Computed values

extra O atom at an interstitial site near the amorphous Al2O3/amorphous In3GaZn2O8 interface, 2.7 Å into the amorphous In3GaZn2O8 from interface 1, bonded to 1 In + 1 O + 1 Zn at charge +1, bonded to 2 Ga + 1 In at charge -2 by HSE06 (remark: one site in one model; a metastable level; the glass itself may hold the carrier; not converged with the cell's size; this method missed its lab check) → (-1/-2) charge transition level above the a-In3GaZn2O8 VBM 0.95 eV, separation between the amorphous In3GaZn2O8 conduction-band edge and the -1/-2 trap level, E_C − E_t 1.31 eV, (-1/-2) charge transition level above the a-Al2O3 VBM 0.79 eV, separation between the amorphous Al2O3 conduction-band edge and the -1/-2 trap level, E_C − E_t 4.65 eV
Cr in place of Hf at the 180° domain wall on (010) in polar orthorhombic (Pca21) Hf0.5Zr0.5O2, with the tetragonal pattern reversed and the polar layers in register, which is locally Pbca, cations ordered in planes that alternate along c, charge -1, defect at (0, 0, 0) of the non-polar parent's cell, one defect per 53 Å² of wall, wall moving with oxygen crossing the cation plane by r2SCAN+rVV10 (remark: not checked against measurements; uncorrected for its images' field, which can attract the wall) → E_b (wall step through the defect, easier direction) 0.782 eV, energy barrier for the domain wall to step through the defect in the harder direction 0.916 eV, maximum cumulative energy rise as the domain wall passes the defect, easier direction 0.906 eV, overall energy barrier for the domain wall to pass the defect, harder direction 0.916 eV
gaseous PH2(NHtBu), name: (tert-butylamino)phosphine by binary-encounter-Bethe (BEB) theory on G0W0 levels//ωB97X-D3(BJ) (remark: this method missed its lab check) → maximum total electron-impact ionization cross section 18.7 Å²
gas-phase ionizing electron–WCl5(NiPr2) collision yielding WCl5 + NiPr2⁺ + 2e (fragment ion rearranged) by ωB97M-V//ωB97X-D3(BJ) (remark: not checked against measurements) → thermochemical threshold E_th(0 K) 6.28 eV
monoclinic zirconium(IV) oxide (P21/c, No. 14), silicon-for-zirconium substitution adjacent to a niobium-for-zirconium substitution (Si_{Zr}–Nb_{Zr}), charge -1, spin 1, about C1 symmetry, nucleus: O with 3 Zr at 2.15 to 2.22 Å and 1 Nb at 2.30 Å, 2.3 Å from the atom with the most spin by HSE06 → ¹⁷O isotropic hyperfine coupling constant 1.94 MHz, axial component of the ¹⁷O hyperfine tensor, (A∥ − A_iso)/2 1.01 MHz, ¹⁷O NQCC -1.31 MHz, asymmetry of the EFG tensor 0.44, net unpaired spin inside the atomic Voronoi polyhedron 0.042 electrons, s-orbital spin population in the atom's PAW sphere -0.001 electrons
Si–C bond cleavage of Si(OH)F2–CH2SiH3, a SiC/SiCO cluster model, by two HF in aqueous solution, 3 explicit H2O added, c(etchant) = 1 mol/L, etchant parts already associated, a second alternative to the lowest path, associative by r2SCAN-D4/SMD//B3LYP-D4 (remark: this method missed its lab check) → largest free energy barrier at 25 °C measured from the reactants or any preceding minimum 132.4 kJ mol⁻¹
Ni/Os(0001) (single adatom, B step, triangular microfacet) by GGA-PBEsol → total-energy difference, adatom at the base of the step minus adatom on the terrace -0.554 eV
ordered Hf0.5Zr0.5O2 (Pc, No. 7), titanium-for-hafnium substitution adjacent to a lanthanum-for-zirconium substitution (Ti_{Hf}–La_{Zr}), chemically ordered alloy, most stable configuration at every charge state by HSE06 (remark: not checked against measurements) → relaxation volume in charge state -1 with the Fermi level at the valence band maximum 10.0 Å³, relaxation volume in charge state -1 with the Fermi level at the conduction band minimum 8.3 Å³, dE_f/dε_∥ ((001) biaxial strain, tension positive, charge state -1, E_F = E_VBM) -180 meV/%, dE^f/dε under [100] uniaxial tension, charge state -1, E_F = E_V -34 meV/%
the reaction Ir(C2H4)2(Cp)* → Ir(C2H4)2* + (Cp)* on Ir(211) by optB88-vdW//rev-vdW-DF2 (remark: the same calculation in rev-vdW-DF2 missed its lab check; the saddle has no imaginary mode on a rigid slab; it probably has a faster way to split) → TS energy vs. gas-phase reactant -4.70 eV
ordered AlSb0.5As0.5 (P-4m2, No. 115), barium-for-aluminum substitution (Ba_{Al}), atomically ordered alloy by HSE06 (remark: not checked against measurements) → zero-phonon line (ZPL) for electron capture at q = 0 0.77 eV, relaxation energy E_rel (electron capture, initial charge 0) 0.32 eV, ⟨ħω⟩ (e⁻ capture, initial q = 0) 22 meV, classical nonradiative multiphonon (NMP) barrier for electron capture in charge state 0 0.16 eV, luminescence peak if a centre of charge 0 captures an electron radiatively 0.45 eV, full width at half maximum of the emission band at 300 K for electron capture at charge 0 0.31 eV
clean (0001) surface of cobalt, N atom (bonded to 2 C) of intact adsorbed 1,2,4-triazole, surface coverage 1.19 nm⁻² by r2SCAN ΔSCF on r2SCAN+rVV10 geometries (remark: its lab check passed, but had no case like this; a charge-transfer final state, so the main line may lie higher) → N 1s binding energy (referenced to the Fermi level, calibrated to one measured line) 399.15 eV
oxidative addition IrCl3(g) + CH3OH(g) → IrH(CH3O)Cl3(g) by CCSD(T)//ωB97X-D3(BJ) (remark: the same calculation in ωB97M-V missed its lab check on transition metals' reaction enthalpies; strong spin-orbit coupling is left out) → enthalpy change of the reaction at 298 K -25.2 kJ mol⁻¹
a 5-atom Bi cluster on bare InP(110), lowest form found, unreacted with the surface by GGA-PBEsol (remark: the same calculation in r2SCAN+rVV10 missed its lab check; may include a change of the surface itself) → island binding energy per atom with respect to well-separated adatoms (> 0 if bound) 0.69 eV, detachment energy of one atom to an isolated adatom 0.39 eV, per-atom atomization energy of the supported cluster, to free atoms and the bare surface 2.83 eV, binding energy relative to separate adsorbed clusters of 3 and 2 atoms (positive if bound) 1.31 eV
hydrogen-passivated Si0.5Ge0.5(100)-2×1 surface with a single H bonded to every dimer atom, etch step (*Si)Si(OH)3 + H2O(g) → *SiH + Si(OH)4(g) (H2O breaking the last Si-Si back bond; once the site has reacted with 2 H2O), 1.22 nm² cell, at the silicon atom that initially has bonds of 1.63, 1.64 and 1.64 Å to oxygen and 2.35 Å to silicon and loses the 2.35 Å bond by RPBE//r2SCAN+rVV10 (remark: not checked against measurements; one random arrangement of the alloy) → adsorption energy of the pre-reaction complex (negative if exothermic) -0.19 eV
(010)-oriented β-Ga2O3 with a hydroxylated surface (terminal OH: 5.8 × 10¹⁴ cm⁻², bridging OH: 5.8 × 10¹⁴ cm⁻²), C atom (in C2H3O2; bonded to 3 H and C) of the adsorbed product of the step OH* + AcOH → OAc* + H2O, surface coverage 0.73 nm⁻² by r2SCAN+rVV10 (remark: the product may have lower forms) → bond distance R(C–H) 1.09 angstrom, length of the C–C bond 1.49 angstrom, height along the surface normal, measured from the adsorbate-free slab's topmost heavy atom 2.0 angstrom
stepped Si(001)-(2×1) (rebonded SB steps, otherwise clean), reaction Br* + H* → HBr(g) (recombinative desorption) at the two atoms of the upper terrace's last dimer (Si-Br and Si-H), A = 4.73 nm² per surface cell by r2SCAN+rVV10 (remark: other bonds change too; the steps were kept buckled, though a level form with spins is lower in some methods) → zero-point energy correction to the reaction energy to the separated products -0.09 eV